Simulation summary

Within PET-MAD-S 1.6 (machine-learned potential), rubidium potassium copper arsenide (RbK4CuAs2) (R-3m) is found to have a lowest optical phonon at the zone centre (negative if imaginary) of 48.22 cm⁻¹.

Rb2CdPbTe4 (I-42m) was studied in BLYP+D3, where its lowest optical phonon at the zone centre (negative if imaginary) equals 38.74 cm⁻¹.

intermetallic TiPdNiGa (F-43m) was studied in vdW-DF3-opt1, where its lowest optical phonon at the zone centre (negative if imaginary) equals 90.58 cm⁻¹.

Within SevenNet-l3i5 (machine-learned potential), PdGa2F5 (P4/mmm) is found to have a lowest optical phonon at the zone centre (negative if imaginary) of -158.5 cm⁻¹.

Ti3SiB (Cmcm) was studied in DFT-PBEsol, where its lowest optical phonon at the zone centre (negative if imaginary) equals 151.3 cm⁻¹.

Within PET-OMat-S (machine-learned potential), titanium molybdenum boride (Ti3MoB4) (R-3m) is found to have a lowest optical phonon at the zone centre (negative if imaginary) of 146.4 cm⁻¹.

lithium lanthanum selenide (LiLaSe2) (R-3m) was studied in DFT-HSE06, where its lowest optical phonon at the zone centre (negative if imaginary) equals 102.3 cm⁻¹.

rubidium platinum sulfide (Rb2Pt3S4) (Fmmm) (under biaxial strain of -3% in the (001) plane) was studied in DFT-PBEsol, where its lowest optical phonon at the zone centre (negative if imaginary) equals 58.85 cm⁻¹, its mean electronic relative permittivity equals 6.461 and its long-wavelength refractive index (mean over directions) equals 2.542.

Within DFT-PBEsol, CsYbO2 (R-3m) is found to have a lowest optical phonon at the zone centre (negative if imaginary) of 49.38 cm⁻¹.

C4F6 (R-3m) was studied in rVV10, where its lowest optical phonon at the zone centre (negative if imaginary) equals -47.25 cm⁻¹.

β-CuCNS (P63mc) (uniaxially strained by -0.8% along [1-100]) was studied in DFT-PBEsol, where its lowest optical phonon at the zone centre (negative if imaginary) equals 17.68 cm⁻¹, its mean electronic relative permittivity equals 4.998 and its long-wavelength refractive index (mean over directions) equals 2.236.

intermetallic Ni4CoAl5 (P4/mmm) was studied in SevenNet-0 (machine-learned potential), where its lowest optical phonon at the zone centre (negative if imaginary) equals 73.89 cm⁻¹.

Within DFT-PBEsol, molybdenum tin selenide (Mo15Sn2Se19) (R-3c) (under biaxial strain of -3% in the (0001) plane) is found to have a lowest optical phonon at the zone centre (negative if imaginary) of 30.33 cm⁻¹.

magnesium lithium phosphide (MgLiP) (P4/nmm) was studied in BEEF-vdW, where its lowest optical phonon at the zone centre (negative if imaginary) equals 163.6 cm⁻¹.

Within SOGGA, intermetallic RuNiPtTi (F-43m) is found to have a lowest optical phonon at the zone centre (negative if imaginary) of 90.07 cm⁻¹.

intermetallic Fe4CoRh (F-43m) was studied in DFT-HSE06, where its lowest optical phonon at the zone centre (negative if imaginary) equals 59.38 cm⁻¹.

Within MACE-MPA-0 (machine-learned potential), YSc2SiC (P4/mmm) is found to have a lowest optical phonon at the zone centre (negative if imaginary) of 64.84 cm⁻¹.

Within SevenNet-l3i5 (machine-learned potential), NbMoCr2N2 (P4mm) is found to have a lowest optical phonon at the zone centre (negative if imaginary) of 49.47 cm⁻¹.

Within PET-OMat-S (machine-learned potential), intermetallic Cr13Sn3 (Pm-3m) is found to have a lowest optical phonon at the zone centre (negative if imaginary) of 95.48 cm⁻¹.

intermetallic Hf2Sn (P63/mmc) was studied in DFT-PBEsol, where its lowest optical phonon at the zone centre (negative if imaginary) equals 52.69 cm⁻¹.

Within EAM (force field), CuCo2Ni (I-4m2) is found to have a lowest optical phonon at the zone centre (negative if imaginary) of 195.5 cm⁻¹.

intermetallic RuTi3Al4 (P4/mmm) was studied in DFT-PBEsol, where its lowest optical phonon at the zone centre (negative if imaginary) equals 103.1 cm⁻¹.

intermetallic RhNiCuAl (Pmmm) was studied in PET-OMat-S (machine-learned potential), where its lowest optical phonon at the zone centre (negative if imaginary) equals 85.47 cm⁻¹.

Zn2AlNS2 (Cmc21) was studied in DFT-PBEsol, where its lowest optical phonon at the zone centre (negative if imaginary) equals 87.03 cm⁻¹.

Within DFT-PBEsol, hafnium nickel arsenide (Hf4NiAs) (P4/mcc) is found to have a lowest optical phonon at the zone centre (negative if imaginary) of 78.93 cm⁻¹.

Within PET-OMat-S (machine-learned potential), lanthanum platinum germanide (La3Pt2Ge2) (Immm) is found to have a lowest optical phonon at the zone centre (negative if imaginary) of 27.62 cm⁻¹.

Within SevenNet-0 (machine-learned potential), intermetallic MnRh2In (P4/mmm) is found to have a lowest optical phonon at the zone centre (negative if imaginary) of 112.8 cm⁻¹.

Y2Si2S7 (C2/m) was studied in MACE-MPA-0 (machine-learned potential), where its lowest optical phonon at the zone centre (negative if imaginary) equals -150.4 cm⁻¹.

Within DFT-PBEsol, intermetallic NbCu2Co (P4/mmm) is found to have a lowest optical phonon at the zone centre (negative if imaginary) of 111.4 cm⁻¹.

tungsten ruthenium palladium silicide (W2RuPd2Si4) (P3m1) was studied in DFT-PBEsol, where its lowest optical phonon at the zone centre (negative if imaginary) equals 51.55 cm⁻¹.

Within PET-OMat-S (machine-learned potential), Ag5Al2 (P-1) is found to have a lowest optical phonon at the zone centre (negative if imaginary) of 64.72 cm⁻¹.

intermetallic CrZn12 (Im-3) was studied in SevenNet-l3i5 (machine-learned potential) (remark: not the ground state), where its lowest optical phonon at the zone centre (negative if imaginary) equals 58.97 cm⁻¹.